Calculated properties

We ran scalar-relativistic Hartree-Fock on an isolated pair of neutral Cs and Ir atoms (lowest electronic state found, relative to the separate atoms) (remark: not checked against measurements; lacks spin-orbit coupling, which matters here) and found that its interaction energy (2 Å apart) is 4.766 eV, its interaction energy (2.2 Å apart) is 2.211 eV and its interaction energy (2.4 Å apart) is 1.157 eV. We ran scalar-relativistic CCSD(T) on an isolated Al⁰–Ga⁰ atom pair (lowest-lying state found, measured from the free-atom dissociation limit) (remark: not checked against measurements) and found that its interaction energy (1.8 Å apart) is 1.709 eV, its interaction energy (2 Å apart) is -0.204 eV and its interaction energy (2.2 Å apart) is -1.015 eV.